At the rev-vdW-DF2 level, the surface reaction Zn(C$_2$H$_5$)(ads) + H(ads) → Zn(ads) + C$_2$H$_6$(ads) on Ni(111) shows a TS Zn···C distance (bond cleavage) of 2.17 Å, a TS C···H distance (bond formation) of 1.67 Å, an imaginary frequency of the transition state (magnitude, rigid slab) of 1003 cm-1, a Q$_{ads}$^TS (Bader, net) of 0.32 e and a zero-point vibrational energy correction to the forward reaction barrier of -0.08 eV.